Computed values

Formula & System & Functional & Remark & Median site-energy offset above the most stable site, excluding it [eV] \\
\hline
one additional Cl atom incorporated in an amorphous Ru$_{37}$Ta$_{37}$N$_{26}$ matrix & results from individual cells averaged & r²SCAN on a learned potential's geometries & a learned potential made the glass; too high, as those sites weren't relaxed in DFT & 3.44 \\